{"formula": "Y3NpH8", "sg": "Pm-3m, cubic", "xc": "r2SCAN+SOC", "remark": "not the ground state", "DOS within ~0.4 eV of E_F [states/eV per atom]": 0.336, "highest spin moment of any atom [μ_B]": 3.436, "magnitude of the largest atomic orbital magnetic moment [μ_B]": 1.465}
{"formula": "Zr2W2C3", "sg": "R-3m, rhombohedral", "xc": "r²SCAN", "DOS within ~0.4 eV of E_F [states/eV per atom]": 0.299}